First-principles data

clean Ge(100)-p(2×2) with buckled dimers, band of the Mo-Cl stretch of Cl bonded to Mo (one mode per cell) at the reacting site after the step MoO2Cl2 → MoO2Cl* + Cl*, computational cell 1.3 nm² in area by r2SCAN+rVV10 (remark: the product may have lower forms) => harmonic vibrational frequency 408 cm^-1
amorphous indium gallium oxide with an atomic In:Ga ratio of 1:5, O atom (neighbours Ga at 1.89 Å (which has 4 O), Ga at 1.92 Å (4 O), Ga at 1.94 Å (4 O)), melt-quench model no. 4, without defects, 1 eV smearing, energy calibration from the experimental ZnO peak position by r2SCAN with half a core hole (remark: not checked against measurements; a learned potential made the glass) => O K-edge σ_abs at peak 1 of 2 1.22 Mb, O K-edge XANES peak height (absolute cross section, 2nd of 2 peaks) 1.09 Mb
antipolar Pbca phase of Hf₀.₅Zr₀.₅O₂ with Sr and W substituted on 6.25% and 6.25% of the cation sites, respectively, σ = 0, single SQS configuration, Hf₁₄Zr₁₄Sr₂W₂O₆₄ by LDA (remark: not checked against measurements) => shortest pseudocubic lattice parameter 4.997 angstrom, intermediate pseudocubic lattice parameter 5.046 angstrom, long-axis lattice parameter of the pseudocubic cell 5.199 angstrom
tetragonal SrTiO₃, Rh atom occupying a Ti lattice site (Rh_{Ti}), net magnetization 2 μB (q = +1), 1 μB (q = 0) by r2SCAN + one-dimensional multiphonon theory with HSE06 coupling (remark: the carrier changes its orbital on the way; depends on the cell's size; may include a distortion of the host itself; from an extrapolated curve; near or past the s-wave limit, so it only shows fast capture; such values missed their lab check badly, and real capture can be far faster) => hole trapping cross-section at 300 K, direct multiphonon mechanism, trap charge 0 before capture 2e-14 cm²
amorphous indium zinc oxide with an atomic In:Zn ratio of 1:2, In atom (bonded to 5 O; 3.57 Å from the defect) at an O vacancy holding one H (charge +1; as H on metal; the missing O was bonded to 2 In and 2 Zn; nearest metals Zn at 2.0 Å, In at 2.1 Å, Zn at 2.1 Å, In at 2.5 Å and Zn at 2.9 Å) by HSE06 on r2SCAN geometries (remark: such values missed their lab check, which had only other elements; a learned potential made the glass) => ¹¹⁵In quadrupole coupling C_Q (eQV_zz/h) -197 MHz
corundum (Al₂O₃), complex formed by a Ga atom occupying an Al lattice site and an O vacancy defect (Ga_{Al}–Vac_{O}), charge -1, spin 1/2, about C1 symmetry, nucleus: O with 4 Al at 1.85 to 2.02 Å, 2.96 Å from the atom with the most spin by HSE06 => site-projected net spin of p character (PAW sphere) 0.025 electrons
amorphous 1:3:6 indium-gallium-zinc oxide, O atom (bonded to 1 In, 1 Ga and 1 Zn; 3.30 Å from the defect) at an O vacancy (charge +2; the missing O was bonded to 4 Zn; nearest metals Zn at 2.1 Å, Zn at 2.6 Å, Zn at 2.8 Å, Zn at 2.9 Å and Ga at 3.5 Å) by LAK on r2SCAN geometries (remark: such values missed their lab check; a learned potential made the glass) => ¹⁷O quadrupole coupling constant (C_Q) 4.64 MHz
unmodified silver (111), ordered monolayer of the phosphonic acid C11H26NO3P (R-PO(OH)2 → RPO3H* + ½ H2, R = 11-aminoundecyl) by rev-vdW-DF2 (remark: not checked against measurements; a small difference, which magnifies errors) => reaction energy per additional molecule as coverage goes from 3.47 to 3.97 nm⁻² (negative if favourable) -2.5 eV, reaction energy per additional molecule as coverage goes from 3.97 to 4.63 nm⁻² (negative if favourable) -1.6 eV
a-SiO₂ with free OH at 1.4 per nm², ligand transfer O* + POCl3 → O-POCl2* + Cl*, which hands Cl to a top Si atom (originally bonded to 4 O), periodic surface cell, 1.45 nm² in area by ωB97M-V//r2SCAN+rVV10 (remark: not checked against measurements; one patch of a glass that a learned potential made; the site is in a strained three-membered ring; the surface is metastable, as it has a lower form) => pre-reaction adsorption energy, negative for a bound state -0.89 eV, E(product) − E(separated reactants) -2.08 eV
hexagonal TaB₂ (P6/mmm), Zr diffusing by the vacancy mechanism, substituting for Ta, as a complex with a vacant Ta site by r2SCAN (remark: not checked against measurements; the ideal crystal is unstable in this method; activation energies built on it missed their lab check) => barrier to migration parallel to the (001) plane 6.31 eV, upper-bound activation energy for migration in three dimensions 9.24 eV, energy of the highest solute–vacancy exchange transition state above the lowest-energy solute–vacancy pair 6.31 eV
cubic W (Im3̄m), Al_W-O_i pair, 108-site supercell, pair distance 1.76 Å, no shared host neighbors, O coordinated to 5 W by PBEsol on rescaled r2SCAN geometries (remark: not checked against measurements; the interaction reaches far, so further shells and periodic images may matter) => binding energy (positive for attraction) 1.308 eV
3C-SiC (F-43m), P on Si's site next to a vacancy of Si, 3C polytype, charge 0, spin 3/2, about Cs symmetry, nucleus: Si with 4 C at 1.84 to 1.90 Å, 3.72 Å from the atom with the most spin, mean of 2 alike by PBEsol on HSE06 geometries (remark: the isotropic part lacks core polarization) => ²⁹Si isotropic hyperfine coupling constant 6.99 MHz, ²⁹Si dipolar hyperfine coupling T (A∥ = a_iso + 2T) 0.07 MHz